With PBEsol, with HSE06's band energies, we obtain for Ba2P7Br in P2_1/m a μ_amb of 14.4 cm2/V·s.